Relaxed structures from a DFT study of interstitial Al in MgZn3Se4 (P-43m)

They can include metastable forms and reference structures, such as a clean host or a free molecule. Learned potentials proposed many of the starting structures, and made any amorphous part.

A periodic cell (AlMg12Se48Zn36, charge +2, atomic moments summing to 0.5 μB), relaxed in r2SCAN:
97
Lattice="5.7376 11.4751 5.7376 5.7376 5.7376 -11.4751 -5.7376 11.4751 -5.7376" pbc="T T T"
Zn 2.778 16.823 -14.249
Se 4.265 12.945 -12.945
Se 1.355 15.638 -12.83
Mg 5.703 11.507 -11.434
Zn 2.902 14.296 -11.425
Mg -0.047 17.252 -11.448
Zn 2.822 20.134 -11.407
Mg 5.71 22.98 -11.439
Se 4.263 10.003 -9.998
Se 1.478 12.912 -10.009
Se -1.482 15.74 -10.013
Se 4.286 15.751 -10.023
Se 1.477 18.666 -10.005
Se 4.277 21.474 -9.998
Se 7.203 24.429 -9.996
Zn 0.036 14.36 -8.672
Zn 0.03 8.643 -8.608
Zn 2.879 11.486 -8.585
Zn 5.764 14.373 -8.602
Zn 2.89 17.201 -8.609
Zn 0.009 20.062 -8.595
Zn 5.739 20.059 -8.604
Zn 2.849 22.933 -8.605
Zn 8.596 22.945 -8.602
Zn 5.675 25.774 -8.634
Zn 5.694 8.673 -8.545
Zn 8.553 11.54 -8.537
Se -1.459 12.934 -7.283
Se 4.261 7.224 -7.215
Se 7.205 10.021 -7.183
Se 1.459 10.053 -7.18
Se 4.307 12.95 -7.224
Se 1.494 15.711 -7.226
Se 7.221 15.758 -7.206
Se 4.278 18.662 -7.214
Se 1.469 21.46 -7.208
Se 7.212 21.467 -7.222
Se 4.248 24.395 -7.21
Zn -2.941 14.428 -6.122
Mg 0.014 5.739 -5.754
Zn 2.951 14.367 -5.767
Mg 0.053 17.201 -5.784
Zn 2.877 20.061 -5.756
Mg 5.741 22.936 -5.76
Zn 2.875 8.648 -5.748
Mg -0.017 11.511 -5.704
Mg 5.739 11.505 -5.709
Zn 8.607 14.363 -5.738
Mg 5.761 17.226 -5.733
Zn 8.601 20.079 -5.744
Se 1.479 7.226 -4.305
Se -1.461 9.94 -4.27
Se 4.3 9.992 -4.268
Se 1.562 12.938 -4.271
Se 7.226 12.956 -4.269
Se 4.3 15.75 -4.267
Se 10.023 15.77 -4.278
Se 1.465 18.662 -4.276
Se 7.216 18.702 -4.265
Se 4.277 21.464 -4.295
Se -4.23 12.962 -4.239
Se -1.491 15.711 -4.238
Al -1.815 13.288 -3.912
Zn 2.883 5.779 -2.927
Zn 5.769 14.349 -2.863
Zn 8.601 17.224 -2.885
Zn 2.941 17.263 -2.903
Zn 0 20.075 -2.889
Zn 2.85 22.916 -2.947
Zn 0.043 8.556 -2.842
Zn 2.952 11.443 -2.838
Zn 0.39 14.429 -2.79
Se 1.364 4.37 -1.565
Se 4.272 7.177 -1.463
Se 1.503 9.987 -1.485
Se -1.487 12.961 -1.498
Se 4.295 12.952 -1.461
Se 7.225 15.756 -1.477
Se -1.46 18.693 -1.466
Se 4.307 18.707 -1.477
Se 1.489 21.469 -1.495
Se 1.58 15.853 -1.372
Mg 0.005 22.911 -0.059
Zn 2.896 8.595 0.006
Mg 0.06 11.424 -0.002
Mg 5.751 11.461 -0.008
Zn 2.924 14.319 0.043
Zn 8.603 14.342 -0.023
Zn 2.847 20.037 -0.036
Se 1.479 7.213 1.469
Se 4.278 10.004 1.463
Se 1.471 12.938 1.453
Se 7.201 12.95 1.452
Se 4.273 15.77 1.466
Zn 5.692 14.316 2.814
Zn 2.88 11.467 2.859
Se 4.279 12.945 4.269

A periodic cell (AlMg12Se48Zn36, charge +2, atomic moments summing to 0.6 μB), relaxed in r2SCAN:
97
Lattice="5.7376 11.4751 5.7376 5.7376 5.7376 -11.4751 -5.7376 11.4751 -5.7376" pbc="T T T"
Zn 2.999 11.598 -14.161
Se 1.495 15.714 -12.989
Mg 5.57 23.051 -11.606
Zn -2.836 14.351 -11.484
Zn 2.877 14.379 -11.453
Mg 0.028 17.194 -11.516
Zn 2.828 20.04 -11.54
Zn 2.944 8.535 -11.407
Mg 0.005 11.509 -11.444
Se 4.302 10.008 -10.02
Se 1.506 12.951 -10.016
Se -1.43 15.737 -10.032
Se 4.306 15.755 -10.014
Se 1.482 18.677 -10.035
Se 4.229 21.492 -10.038
Al 5.861 20.208 -8.753
Zn 2.917 17.245 -8.662
Zn 2.917 5.729 -8.623
Zn 0.053 8.628 -8.615
Zn 5.773 8.587 -8.642
Zn -2.812 11.493 -8.611
Zn 2.896 11.471 -8.616
Zn 5.756 14.324 -8.632
Zn 0.05 14.373 -8.616
Zn 0.009 20.075 -8.637
Zn 2.819 22.978 -8.586
Zn 5.716 25.807 -8.599
Se 4.413 18.8 -7.34
Se 4.309 7.2 -7.239
Se 1.503 10.013 -7.217
Se 7.231 10.012 -7.248
Se 4.291 12.946 -7.226
Se -1.412 12.958 -7.228
Se 7.206 15.744 -7.225
Se 1.536 15.789 -7.242
Se 1.495 21.456 -7.229
Se 7.247 21.466 -7.168
Se 4.279 24.392 -7.22
Mg 0.057 5.752 -5.786
Zn -2.797 8.63 -5.792
Zn 2.901 8.592 -5.777
Mg -5.688 11.457 -5.753
Mg 0.038 11.487 -5.752
Mg 5.756 11.467 -5.776
Zn -2.818 14.334 -5.76
Zn 2.893 14.358 -5.777
Zn 8.612 14.371 -5.752
Mg 0.037 17.216 -5.772
Mg 5.763 17.248 -5.784
Zn 2.943 20.119 -5.774
Se 1.505 7.197 -4.298
Se -1.438 10.004 -4.294
Se 4.299 9.993 -4.311
Se -4.229 12.939 -4.303
Se 7.234 12.942 -4.315
Se 1.495 12.98 -4.282
Se 10.044 15.728 -4.297
Se -1.429 15.757 -4.289
Se 4.293 15.778 -4.315
Se 1.538 18.692 -4.335
Se 7.222 18.659 -4.271
Se 4.31 21.484 -4.275
Zn 2.908 5.726 -2.904
Zn 0.078 8.639 -2.925
Zn -2.852 11.465 -2.906
Zn 2.886 11.459 -2.948
Zn -0.014 14.327 -2.894
Zn 5.805 14.401 -2.949
Zn 2.932 17.263 -2.914
Zn 0.081 20.109 -2.943
Zn 0.083 2.809 -2.825
Se 4.384 12.89 -1.587
Se -1.499 18.777 -1.586
Se 1.512 4.265 -1.489
Se 4.296 7.198 -1.498
Se 1.523 10.022 -1.501
Se -1.454 12.937 -1.488
Se 7.249 15.739 -1.493
Se 1.513 15.768 -1.459
Se 4.317 18.687 -1.494
Se 1.515 21.482 -1.497
Se -1.358 7.288 -1.414
Mg -0.004 11.432 -0.062
Zn 3.01 14.154 -0.136
Mg 0.062 5.712 0.003
Zn 2.907 8.595 -0.039
Mg 5.796 11.457 -0.017
Zn 1.79 16.023 1.179
Se 1.498 7.22 1.437
Se 4.302 10.014 1.427
Se 7.241 12.936 1.45
Se 1.503 18.646 1.427
Se 1.507 12.892 1.453
Se 4.317 15.732 1.463
Zn 2.876 5.735 2.82
Zn 2.943 11.402 2.908
Se 4.295 12.927 4.263

A periodic cell (AlMg6Se24Zn18, charge +1), relaxed in r2SCAN with forces of up to 0.24 eV/Å left:
49
Lattice="-5.7376 -5.7376 5.7376 -5.7376 5.7376 5.7376 -5.7376 0 -11.4751" pbc="T T T"
Se -7.275 1.441 -7.349
Mg -5.838 -0.072 -5.864
Zn -8.592 2.91 -5.875
Mg -11.351 0.137 -5.751
Zn -8.691 -2.779 -5.639
Se -4.346 1.333 -4.372
Se -10.071 -4.308 -4.313
Se -9.888 1.594 -4.31
Se -7.222 -1.461 -4.25
Se -12.184 -0.736 -3.455
Zn -5.919 2.747 -3.134
Zn -3.005 -0.215 -3.041
Zn -8.634 -0.018 -2.89
Zn -11.483 2.867 -2.907
Zn -11.283 -2.951 -2.704
Zn -14.386 0.196 -2.667
Se -4.318 -1.591 -1.52
Se -7.236 1.439 -1.539
Se -10.012 4.253 -1.533
Se -9.804 -1.555 -1.336
Se -12.981 1.672 -1.33
Mg -5.932 -0.216 -0.142
Mg -11.451 -0.005 -0.139
Zn -8.662 2.793 -0.09
Zn -8.527 -3.075 0.033
Se -12.97 -1.432 1.297
Se -4.467 1.253 1.315
Se -10.015 1.403 1.416
Se -7.243 4.154 1.364
Se -7.233 -1.623 1.492
Zn -14.352 -0.052 2.787
Zn -8.637 -0.095 2.783
Zn -2.934 -0.094 2.771
Zn -11.51 2.777 2.797
Zn -5.825 2.785 2.782
Zn -5.747 -2.959 2.859
Se -10.187 -1.634 4.03
Se -7.335 -4.481 4.107
Se -4.327 4.232 4.14
Se -12.915 1.347 4.21
Se -7.254 1.363 4.229
Se -4.346 -1.497 4.256
Al -8.985 -3.248 5.342
Mg -11.472 -0.13 5.686
Zn -8.643 2.784 5.685
Mg -5.79 5.663 5.695
Zn -7.846 -1.905 6.765
Se -7.258 4.194 7.141
Se -10.025 1.379 7.174

A periodic cell (AlMg6Se24Zn18, charge +1), relaxed in r2SCAN with forces of up to 0.15 eV/Å left:
49
Lattice="-5.7376 -5.7376 5.7376 -5.7376 5.7376 5.7376 -5.7376 0 -11.4751" pbc="T T T"
Se -7.369 1.413 -7.267
Mg -5.985 -0.272 -6.016
Zn -8.763 -2.903 -5.771
Zn -8.804 2.807 -5.847
Se -4.431 1.16 -4.65
Se -10.165 1.406 -4.378
Se -10.096 -4.357 -4.314
Se -7.341 -1.543 -4.323
Se -12.833 -1.5 -4.037
Al -5.877 2.523 -3.214
Zn -5.812 -2.887 -2.961
Zn -8.8 -0.089 -3.009
Zn -3.036 -0.094 -3.009
Zn -11.589 2.816 -2.995
Zn -11.446 -3.016 -2.768
Se -7.337 1.376 -1.644
Se -10.064 4.158 -1.637
Se -10.045 -1.523 -1.464
Se -4.391 -1.486 -1.531
Se -12.999 1.505 -1.463
Zn -8.662 -2.965 -0.098
Mg -11.543 -0.044 -0.055
Mg -5.875 -0.034 -0.073
Mg -0.18 0.031 -0.079
Zn -8.675 2.861 -0.12
Se -7.275 4.287 1.321
Se -13.018 -1.615 1.354
Se -1.591 -1.435 1.438
Se -10.065 1.471 1.377
Se -4.407 1.464 1.398
Se -7.39 -1.483 1.46
Zn -5.711 3.048 2.748
Zn -14.402 -0.085 2.787
Zn -3.049 -0.032 2.827
Zn -8.524 0.275 2.816
Zn -5.845 -2.792 2.885
Zn -9.668 -2.45 3.552
Se -7.466 -4.205 4.163
Se -12.985 1.405 4.154
Se -7.131 1.741 4.177
Se -4.424 -1.44 4.297
Se -9.253 -0.702 4.996
Mg -6.018 -0.005 5.67
Zn -8.695 2.907 5.702
Mg -11.518 0.122 5.762
Zn -8.491 -2.884 6.055
Se -10.093 1.601 7.282
Zn -8.632 0.072 8.598
Se -10.068 -1.357 9.959

A periodic cell (AlMg12Se48Zn36, charge +1), relaxed in r2SCAN:
97
Lattice="5.7376 11.4751 5.7376 5.7376 5.7376 -11.4751 -5.7376 11.4751 -5.7376" pbc="T T T"
Se 1.442 18.688 -15.699
Zn 2.776 16.919 -14.24
Se 4.241 12.913 -12.916
Se 4.226 18.692 -12.909
Se 4.256 24.419 -12.916
Se 1.356 15.637 -12.841
Mg 5.727 28.651 -11.479
Mg 5.692 11.476 -11.42
Zn 2.872 14.284 -11.419
Mg -0.051 17.237 -11.441
Zn 2.811 20.105 -11.403
Mg 5.685 22.945 -11.431
Se 4.233 9.994 -9.978
Se 1.458 12.902 -9.99
Se 7.191 12.937 -9.992
Se -1.498 15.742 -10.003
Se 4.256 15.735 -10.002
Se 1.451 18.657 -9.976
Se 7.194 18.665 -9.997
Se 4.244 21.467 -9.97
Se 7.164 24.391 -9.975
Zn 0.011 14.354 -8.657
Zn -0.004 8.605 -8.586
Zn 5.672 8.626 -8.554
Zn 2.837 11.453 -8.562
Zn 5.725 14.338 -8.599
Zn 2.855 17.183 -8.581
Zn 8.589 17.192 -8.589
Zn -0.015 20.053 -8.578
Zn 5.723 20.056 -8.59
Zn 2.827 22.929 -8.578
Zn 8.574 22.929 -8.583
Zn 5.655 25.755 -8.603
Zn 8.556 11.515 -8.539
Se -1.477 12.927 -7.322
Se 4.23 7.205 -7.187
Se 1.418 10.024 -7.156
Se 7.181 9.999 -7.179
Se 4.275 12.928 -7.209
Se 1.461 15.705 -7.191
Se 7.191 15.73 -7.191
Se 4.256 18.657 -7.198
Se 9.995 18.659 -7.186
Se 1.45 21.449 -7.183
Se 7.188 21.455 -7.193
Se 4.227 24.382 -7.173
Zn -2.937 14.396 -5.993
Zn 2.835 8.614 -5.722
Mg -0.047 11.503 -5.676
Mg 5.716 11.471 -5.705
Zn 8.581 14.335 -5.717
Zn 2.94 14.359 -5.741
Mg 0.008 17.189 -5.739
Mg 5.746 17.217 -5.727
Zn 2.856 20.047 -5.727
Zn 8.59 20.063 -5.726
Mg 5.721 22.922 -5.726
Se 1.458 7.193 -4.268
Se 4.27 9.972 -4.251
Se 1.599 12.934 -4.256
Se 9.991 15.738 -4.256
Se 4.29 15.755 -4.252
Se 1.447 18.655 -4.253
Se 4.258 21.444 -4.272
Se -1.5 9.865 -4.249
Se 7.19 12.934 -4.248
Se -1.508 15.751 -4.222
Se 7.198 18.682 -4.247
Al -1.651 13.09 -4.073
Zn 2.871 5.755 -2.882
Zn 2.908 17.241 -2.878
Zn 8.582 17.2 -2.859
Zn -0.023 20.066 -2.863
Zn 2.833 22.905 -2.92
Zn 0 8.531 -2.829
Zn 2.928 11.439 -2.818
Zn 5.728 14.331 -2.85
Zn 0.268 14.409 -2.8
Se 1.371 4.326 -1.525
Se 1.46 9.984 -1.469
Se 7.195 15.733 -1.458
Se 4.277 18.672 -1.453
Se 1.459 21.458 -1.465
Se 4.254 7.179 -1.439
Se 4.278 12.937 -1.428
Se 1.539 15.815 -1.375
Zn 2.852 8.591 0.014
Mg 0.01 11.442 0.012
Mg 5.727 11.441 0.019
Zn 8.579 14.333 0.012
Mg 5.733 17.195 0.009
Zn 2.811 20.001 -0.01
Zn 2.897 14.317 0.057
Se 4.246 9.988 1.485
Se 7.174 12.933 1.471
Se 4.255 15.754 1.49
Zn 5.681 14.302 2.849

A periodic cell (AlMg12Se48Zn36, charge +1), relaxed in r2SCAN:
97
Lattice="5.7376 11.4751 5.7376 5.7376 5.7376 -11.4751 -5.7376 11.4751 -5.7376" pbc="T T T"
Zn 2.789 17.17 -14.374
Zn 2.865 11.77 -14.092
Se 4.192 18.652 -12.982
Se 1.406 15.752 -12.932
Se 4.272 13.198 -12.715
Mg 5.563 17.066 -11.557
Zn 2.889 8.634 -11.472
Zn -2.837 14.387 -11.468
Mg -0.024 17.258 -11.475
Zn 2.837 20.101 -11.493
Zn 2.76 14.481 -11.321
Se 7.03 18.533 -10.09
Se 4.283 10.042 -10.041
Se 1.413 12.951 -9.993
Se 7.23 12.997 -9.976
Se -1.468 15.785 -9.993
Se 1.46 18.715 -10.004
Se 4.239 21.507 -10.022
Se 4.209 15.787 -9.879
Zn 5.746 8.628 -8.645
Zn 2.862 11.498 -8.646
Zn 8.618 11.521 -8.58
Zn -0.031 14.363 -8.589
Zn 5.752 14.374 -8.58
Zn 2.831 17.295 -8.55
Zn 0.036 20.133 -8.598
Zn 5.702 20.122 -8.641
Zn 2.871 22.991 -8.593
Zn 5.711 25.831 -8.625
Se 4.282 7.217 -7.264
Se 1.487 10.002 -7.259
Se 7.245 21.498 -7.263
Se 7.205 10.032 -7.233
Se -1.474 12.936 -7.21
Se 4.266 12.957 -7.229
Se 1.446 15.771 -7.203
Se 7.231 15.785 -7.203
Se 4.275 18.746 -7.189
Se 1.475 21.541 -7.185
Se 4.272 24.44 -7.201
Zn 2.984 8.697 -5.823
Mg -0.02 11.419 -5.792
Mg 5.791 11.551 -5.778
Zn 2.852 14.351 -5.783
Mg 5.733 17.238 -5.758
Mg 5.743 22.94 -5.764
Mg 0.206 5.949 -5.723
Zn 8.632 14.38 -5.734
Mg 0.024 17.245 -5.718
Zn 2.867 20.134 -5.717
Zn -2.76 14.315 -5.638
Se 1.66 7.393 -4.252
Se -1.483 9.989 -4.27
Se 4.373 10.043 -4.334
Se -4.285 12.946 -4.295
Se 1.449 12.909 -4.344
Se 7.225 12.995 -4.261
Se 4.262 15.746 -4.31
Se 10.01 15.781 -4.281
Se 7.206 18.694 -4.3
Se 4.278 21.503 -4.264
Se -1.45 15.802 -4.248
Se 1.488 18.707 -4.247
Se -0.646 5.142 -3.421
Zn 2.827 11.362 -3.021
Zn -0.117 14.237 -2.996
Zn 0.02 8.635 -2.856
Zn 5.737 14.4 -2.904
Zn 2.897 17.204 -2.91
Zn 8.59 17.222 -2.89
Zn 5.731 20.07 -2.884
Zn 2.856 22.97 -2.887
Zn 2.949 5.821 -2.831
Zn 0.024 20.109 -2.847
Zn 0.266 2.929 -2.641
Se 4.205 12.851 -1.614
Se 1.346 15.669 -1.616
Se 1.496 10.014 -1.471
Se 7.183 15.763 -1.451
Se 4.267 18.651 -1.455
Se 1.477 21.508 -1.467
Se 4.337 7.279 -1.432
Se -1.437 18.707 -1.447
Se 1.696 4.339 -1.275
Al 2.545 14.027 -0.313
Mg 0.032 5.798 0.011
Zn 2.897 8.63 0.022
Mg 5.721 11.522 0.007
Mg 0.009 17.191 0.001
Zn 2.863 20.084 -0.012
Zn 3.741 15.29 1.144
Se 4.299 10.032 1.476
Se 7.197 13.011 1.47
Se 1.481 18.676 1.474
Zn 2.884 11.479 2.839
Se 4.274 13.019 4.197
Mg 5.713 11.514 5.693

A periodic cell (AlMg6Se24Zn18, atomic moments summing to 0.4 μB), relaxed in r2SCAN with forces of up to 0.14 eV/Å left:
49
Lattice="-5.7376 -5.7376 5.7376 -5.7376 5.7376 5.7376 -5.7376 0 -11.4751" pbc="T T T"
Zn -8.613 -0.122 -8.463
Se -10.042 -1.556 -7.114
Se -7.244 1.375 -7.087
Mg -5.721 -0.136 -5.76
Zn -8.769 2.802 -5.754
Zn -8.628 -2.819 -5.581
Se -10.119 1.344 -4.333
Se -10.042 -4.275 -4.193
Se -7.184 -1.468 -4.185
Se -12.629 -1.24 -3.48
Zn -5.85 2.723 -3.198
Zn -2.845 -0.155 -3.057
Zn -8.651 -0.009 -2.88
Zn -11.488 2.791 -2.907
Zn -14.418 0.141 -2.587
Zn -11.311 -3.023 -2.521
Se -7.153 1.449 -1.576
Se -9.993 4.233 -1.573
Se -4.22 -1.487 -1.527
Se -9.818 -1.51 -1.315
Se -12.957 1.604 -1.313
Zn -8.55 2.874 -0.162
Mg -11.47 -0.042 -0.053
Mg -5.603 0.08 -0.085
Zn -8.396 -2.945 0.006
Mg -0.109 0.068 0.062
Se -9.938 -4.363 1.328
Se -13.051 -1.507 1.308
Se -9.985 1.556 1.303
Se -7.107 4.171 1.337
Se -7.036 -1.455 1.388
Se -1.502 -1.485 1.503
Se -4.263 1.378 1.671
Zn -8.524 0.131 2.608
Zn -5.604 -2.92 2.789
Zn -14.305 -0.04 2.824
Zn -11.432 2.821 2.852
Zn -5.792 2.829 2.925
Se -10.203 -1.351 3.662
Se -7.19 -4.385 4.021
Se -12.843 1.368 4.234
Se -7.258 1.441 4.273
Se -4.404 4.297 4.33
Al -8.108 -2.146 4.54
Mg -11.305 -0.139 5.627
Zn -8.588 2.884 5.722
Mg -6.029 -0.269 5.775
Zn -8.569 -2.476 6.83
Se -9.917 1.378 7.154

A periodic cell (AlMg6Se24Zn18, atomic moments summing to 0.4 μB), relaxed in r2SCAN with forces of up to 0.17 eV/Å left:
49
Lattice="-5.7376 -5.7376 5.7376 -5.7376 5.7376 5.7376 -5.7376 0 -11.4751" pbc="T T T"
Se -7.172 -1.447 -9.937
Zn -8.6 -0.004 -8.589
Se -7.146 1.47 -7.279
Se -9.891 -1.433 -7.067
Zn -8.597 2.812 -5.852
Mg -5.631 0.107 -5.763
Zn -8.472 -2.881 -5.708
Mg -11.487 0.02 -5.719
Se -10.005 -4.271 -4.373
Se -7.103 -1.391 -4.323
Se -10.002 1.525 -4.312
Se -4.404 1.409 -3.917
Zn -11.503 -2.866 -3.009
Zn -8.572 0.069 -2.987
Zn -14.297 -0.005 -2.817
Zn -11.438 2.869 -2.826
Zn -2.944 -0.137 -2.655
Zn -5.822 2.967 -2.67
Se -10.019 -1.43 -1.705
Se -9.949 4.307 -1.483
Se -12.848 1.429 -1.425
Se -7.248 1.428 -1.416
Se -4.383 -1.567 -1.3
Zn -8.332 -3.006 -0.977
Mg -11.361 -0.071 0.02
Zn -8.551 2.901 0
Mg -5.858 -0.045 0.125
Al -7.912 -3.439 1.305
Se -12.884 -1.631 1.335
Se -9.874 1.45 1.42
Se -4.311 1.438 1.513
Se -7.266 4.285 1.557
Se -7.127 -1.243 2
Zn -14.408 -0.192 2.565
Zn -11.328 2.924 2.69
Zn -5.762 2.866 2.88
Zn -5.605 -2.868 3.101
Zn -8.76 0.131 3.18
Se -12.701 1.152 3.607
Se -7.286 -4.246 4.369
Se -7.224 1.583 4.405
Se -10.189 -1.343 4.502
Mg -5.761 5.709 5.714
Zn -8.736 -2.83 5.789
Mg -11.788 0.335 5.884
Zn -8.613 2.887 5.911
Se -7.256 -1.451 7.167
Se -9.987 1.486 7.345
Se -10.006 -1.472 9.99

A periodic cell (AlMg6Se24Zn18, charge -1), relaxed in r2SCAN:
49
Lattice="-5.7376 -5.7376 5.7376 -5.7376 5.7376 5.7376 -5.7376 0 -11.4751" pbc="T T T"
Se -7.207 1.392 -7.39
Mg -5.662 0.068 -5.871
Zn -8.701 2.622 -5.905
Zn -8.603 -2.812 -5.769
Se -7.199 -1.295 -4.369
Se -10.091 1.382 -4.322
Se -10.008 -4.079 -4.152
Zn -5.527 -2.537 -3.032
Zn -8.649 0.017 -2.861
Zn -2.604 0.049 -2.894
Zn -11.582 2.73 -2.9
Zn -5.579 2.661 -2.932
Zn -11.536 -2.7 -2.816
Se -4.081 -1.286 -1.511
Se -13.115 1.427 -1.537
Se -7.186 1.442 -1.479
Se -10.146 4.046 -1.47
Se -10.194 -1.209 -1.379
Se -7.018 -3.417 -1.265
Mg -5.747 -0.052 -0.03
Zn -8.584 2.852 0.03
Zn -8.799 -2.509 0.12
Mg -17.094 0.032 0.107
Mg -11.815 0.163 0.293
Se -12.797 -2.041 1.187
Se -9.802 -4.354 1.378
Se -4.284 1.463 1.414
Se -7.113 4.28 1.39
Se -9.949 1.506 1.515
Se -7.211 -1.342 1.592
Al -13.373 1.104 2.458
Zn -2.869 -0.052 2.729
Zn -5.689 -2.876 2.789
Zn -5.717 2.883 2.83
Zn -8.611 0.066 2.968
Zn -13.567 -1.153 3.434
Se -10.015 -1.503 4.221
Se -4.263 -1.446 4.189
Se -7.066 -4.227 4.318
Se -7.184 1.526 4.276
Se -4.285 4.257 4.268
Mg -11.835 0.04 5.28
Zn -8.615 -2.873 5.699
Mg -5.79 -0.061 5.668
Zn -8.644 2.865 5.71
Se -10.146 1.415 7.014
Se -7.186 4.222 7.145
Se -7.291 -1.432 7.172
Zn -8.769 0.024 8.491

A periodic cell (AlMg6Se24Zn18, charge -1), relaxed in r2SCAN with forces of up to 0.14 eV/Å left:
49
Lattice="-5.7376 -5.7376 5.7376 -5.7376 5.7376 5.7376 -5.7376 0 -11.4751" pbc="T T T"
Zn -8.319 -0.162 -8.545
Se -9.937 -1.515 -7.242
Se -6.94 1.317 -7.136
Zn -8.545 -2.942 -5.791
Zn -8.356 2.704 -5.699
Mg -5.345 -0.175 -5.624
Se -9.98 1.357 -4.465
Se -7.105 -1.583 -4.362
Se -9.966 -4.277 -4.277
Se -12.852 -1.419 -4.324
Zn -8.622 -0.17 -3.11
Zn -11.354 2.808 -3.048
Zn -11.438 -2.888 -2.879
Zn -14.204 0.095 -2.915
Zn -5.79 -2.875 -2.733
Zn -3.193 0.243 -2.556
Se -7.249 1.281 -1.765
Se -12.813 1.51 -1.552
Se -9.928 4.058 -1.594
Se -9.954 -1.489 -1.513
Se -15.332 -1.361 -1.271
Se -4.53 -1.34 -1.23
Mg -11.5 -0.07 -0.064
Zn -8.575 -2.873 0.042
Mg -17.134 -0.055 -0.017
Zn -8.566 2.364 -0.036
Mg -5.99 0.37 0.282
Se -8.25 4.669 1.297
Se -12.949 -1.426 1.494
Se -10.117 -4.032 1.568
Se -7.281 -1.444 1.582
Se -10.196 1.334 1.56
Se -3.916 1.3 1.57
Al -6.946 2.665 1.857
Zn -4.825 3.51 2.488
Zn -5.722 -2.86 2.841
Zn -14.347 -0.004 2.934
Zn -11.582 -2.746 2.963
Zn -8.824 -0.119 2.99
Se -7.394 1.559 4.149
Se -7.131 -4.283 4.294
Se -12.921 1.392 4.399
Se -10.129 -1.538 4.517
Mg -5.779 0.047 5.487
Zn -8.777 2.892 5.704
Zn -8.516 -2.929 5.786
Mg -11.719 -0.281 6.153
Se -7.14 4.136 7.085
Se -10.062 1.402 7.219

A periodic cell (AlMg6Se24Zn18, charge +1), relaxed in r2SCAN with forces of up to 0.14 eV/Å left:
49
Lattice="-5.7376 -5.7376 5.7376 -5.7376 5.7376 5.7376 -5.7376 0 -11.4751" pbc="T T T"
Se -7.304 1.401 -7.129
Zn -8.745 -2.919 -5.676
Mg -5.864 -0.129 -5.705
Zn -8.811 2.742 -5.737
Se -10.145 -4.293 -4.201
Se -7.303 -1.566 -4.215
Se -13.04 -1.541 -4.165
Se -4.305 1.255 -4.244
Se -10.119 1.369 -4.204
Zn -8.603 0.001 -2.857
Zn -11.582 -2.92 -2.768
Zn -2.926 -0.168 -2.767
Zn -11.579 2.792 -2.844
Se -7.105 1.578 -1.618
Se -4.371 -1.571 -1.399
Se -10.01 -1.487 -1.436
Se -13.096 1.452 -1.446
Se -10.122 4.169 -1.426
Zn -8.582 -3.134 -0.077
Zn -8.598 2.836 -0.052
Mg -11.725 -0.036 0.01
Mg -5.816 0.01 -0.038
Mg -0.1 -0.051 0.055
Zn -9.838 -1.335 1.283
Se -10.012 1.423 1.44
Se -13.235 -1.537 1.473
Se -7.247 -1.515 1.477
Se -1.555 -1.519 1.528
Se -7.279 4.171 1.521
Se -4.371 1.355 1.556
Al -11.346 -2.658 2.635
Zn -14.556 -0.075 2.909
Zn -2.947 -0.089 2.944
Zn -11.515 2.806 2.866
Zn -5.803 2.804 2.912
Zn -5.818 -2.955 2.959
Zn -8.629 0.006 3.104
Se -12.953 1.297 4.206
Se -7.314 -4.34 4.318
Se -4.382 -1.524 4.328
Se -4.391 4.218 4.309
Se -7.251 1.463 4.394
Se -10.046 -1.557 4.475
Mg -11.566 -0.064 5.848
Mg -5.843 -0.102 5.824
Zn -8.711 2.826 5.845
Zn -8.654 -3.02 5.902
Se -10.108 1.416 7.276
Zn -8.722 -0.07 8.661
